Calculated properties

Within transition-state theory on HSE06-D3(BJ)//r2SCAN+rVV10 with a CCSD(T) cluster correction, the etch step (*O)3SiF + H2(g) → (*O)2SiHF + *OH (H2 breaking the Si-O back bond) on amorphous SiO2 with 4.1 OH per nm² (at the Si that starts bonded to F at 1.58, O at 1.60, O at 1.61 and O at 1.63 Å, whose 1.63 Å bond breaks, 1.45 nm² cell) (remark: r2SCAN+rVV10 missed its lab check on barriers; one patch of a glass that a learned potential made; one site of one small amorphous model; the reference surface relaxed to a lower form; the surface is metastable, as it has a lower form) is found to have a decadic logarithm of the barrier-crossing frequency per vacant site in s⁻¹ from the gas at 1 Torr and 25 °C of -41.2, a decadic logarithm of the barrier-crossing frequency per vacant site in s⁻¹ from the gas at 1 Torr and 250 °C of -21.9 and a decadic logarithm of the barrier-crossing frequency per vacant site in s⁻¹ from the gas at 1 Torr and 600 °C of -11.7.
The etch step (*Ge)(*GeH)(*Si)SiH + H2O(g) → (*GeH)(*Si)SiH(OH) + *GeH (H2O breaking the Si-Ge back bond) on Si0.5Ge0.5(100)-(2×1):H (one H per dimer atom) (target Si bound before the step to H at 1.49 Å, another Si at 2.36 Å and two Ge neighbours at 2.40 and 2.45 Å, 2.40 Å bond severed, in-plane cell area 1.22 nm²) was studied in transition-state theory on RPBE//r2SCAN+rVV10 (remark: r2SCAN+rVV10 missed its lab check on barriers; one random arrangement of the alloy), where its decadic logarithm of the barrier-crossing frequency per vacant site in s⁻¹ from the gas at 1 Torr and 25 °C equals -23.5, its decadic logarithm of the barrier-crossing frequency per vacant site in s⁻¹ from the gas at 1 Torr and 250 °C equals -12.5 and its decadic logarithm of the barrier-crossing frequency per vacant site in s⁻¹ from the gas at 1 Torr and 600 °C equals -6.5.
Within transition-state theory on RPBE//r2SCAN+rVV10, the reaction Si-H* + SiCl4 → Si-SiCl3* + HCl (ligand exchange on a hydrogen-ended surface) on hydrogen-terminated Si(111) surface with one H atom bonded to each topmost Si (lateral cell size 1.15 nm²) (remark: not checked against measurements) is found to have a log10 of the number of barrier crossings per second per free site from the gas at 1 Torr and 100 °C of -42.0, a log10 of the number of barrier crossings per second per free site from the gas at 1 Torr and 200 °C of -32.6, a log10 of the number of barrier crossings per second per free site from the gas at 1 Torr and 300 °C of -26.5 and a log10 of the number of barrier crossings per second per free site from the gas at 1 Torr and 400 °C of -22.1.
The reaction Si2H6(g) → Si2H5* + H* (dissociative adsorption) at two bonded surface atoms (bare Ge and bare Ge) on H-terminated Ge(110) except at the reaction site (lateral cell area of 1.36 nm²) was studied in transition-state theory on r2SCAN+rVV10 (remark: this method missed its lab check on barriers), where its log10 of the number of barrier crossings per second per free site from the gas at 1 Torr, 300 °C equals -0.9, its log10 of the number of barrier crossings per second per free site from the gas at 1 Torr, 400 °C equals -0.5, its log10 of the number of barrier crossings per second per free site from the gas at 1 Torr, 500 °C equals -0.2, its log10 of the surface reaction rate constant in s⁻¹, starting from the adsorbed state, at 300 °C equals 6.2, its log10 of the surface reaction rate constant in s⁻¹, starting from the adsorbed state, at 400 °C equals 7.1 and its log10 of the surface reaction rate constant in s⁻¹, starting from the adsorbed state, at 500 °C equals 7.7.